When Co3Ni3Pt2 (Pmmm) is calculated with PET-OMat-S (machine-learned potential), the cell volume per atom is 12.2 Å³/atom.
When tetragonal Li2PbGeSe4 (I-42m, no. 121) is calculated with DFT (PBEsol), the stiffness matrix element C13 is 30.08 GPa, the stiffness matrix element C33 is 46.96 GPa, the stiffness matrix element C44 is 18.23 GPa, the Poisson's ratio νH in the Hill approximation is 0.311, the polycrystalline longitudinal elastic wave velocity vl is 3.391 km s⁻¹ and the transverse wave speed cT in a polycrystalline solid is 1.777 km s⁻¹.
We ran RPA@r2SCAN on trigonal Bi2CN2O2 (P-3m1, no. 164) and found that its formation energy per atom is -0.44 eV per atom.
We ran HSE06 hybrid DFT on cubic CuBC4N4 (P-43m, no. 215) and found that its cell volume per atom is 16.1 Å³/atom.
We ran PET-MAD-S 1.6 (machine-learned potential) on monoclinic Li2CuTaS4 (Pc, no. 7) and found that its bulk modulus is 43 GPa.
When tetragonal TiNi2Pt (P4/mmm, no. 123) is calculated with DFT (PBEsol), the cell volume per atom is 12.5 Å³/atom.
We ran DFT (PBEsol) on rhombohedral InGaCrAlO6 (R3, no. 146) (120° spin-spiral state) and found that its maximum site-projected spin moment is 2.318 μB and its ΔE relative to the FM-initialised state is -2.410 meV per Cr atom.
When rhombohedral ordered CdS0.5Te0.5 (R3m, no. 160) (50% unlike-species pairs, R3m ordering) is calculated with BEEF-vdW (remark: doubtful: the gap is so narrow that the bands may be crossed or inverted), the calculated Eg is 0.06 eV.
When orthorhombic MoIr2Co (Amm2, no. 38) is calculated with DFT (PBEsol), the lowest optical phonon frequency at Γ (imaginary shown as negative) is 115.9 1/cm.
We ran HSE12s on MgPbSe2 (P4/mmm) and found that its calculated Eg is 0.00 eV.
When monoclinic InAuAs2 (C2/m, no. 12) is calculated with WC, the calculated Eg is 0.00 eV.
We ran r2SCAN meta-GGA on Mg2Zn6S5Se3 (P3m1) and found that its formation energy per atom is -1.07 eV per atom.
When monoclinic NaHTe (P21/m, no. 11) is calculated with r2SCAN meta-GGA, the static εr is 9.0.
When tetragonal V5MnSi2 (P-4m2, no. 115) (+1.5% [001] uniaxial strain) is calculated with mBEEF, the DOS within ~0.2 eV of EF is 0.638 states/eV per atom.
We ran HSE06 hybrid DFT on V6N (P-31m) and found that its DOS within ~0.2 eV of EF is 0.836 states/eV per atom.
We ran rVV10 on tetragonal C4H12F2CuN20 (P4nc, no. 104) and found that its calculated Eg is 0.94 eV.